First-principles data

Calculations on neutral C in an interstitial position in Ti3Pd5 [Ibam] (calculated in a cell of 32 atoms) with r²SCAN yield a density of electronic states g(E) within roughly 0.4 eV on either side of the Fermi level of 0.684 states/eV per atom.
Calculations on a (100) slab of Cs3ReO4 [I-42m] (16.8 Å thin film) with r²SCAN yield a mean nearest-neighbour distance of 2.257 Å, a geometric slab thickness excluding atomic radii of 15.63 Å and a smallest interatomic separation of 1.801 Å.
With PBEsol, we obtain for substitutional Cd on the Zn site in Sc4Co3Zn [P4/mmm] (1-in-4 replacement) (remark: doubtful) a net spin magnetic moment per cell of 2.377 Bohr magnetons.
With PBEsol, we obtain for a (11-20) slab of NaScS2 [R-3m] (7.4 Å thin film) an E_surf of 0.79 J m⁻².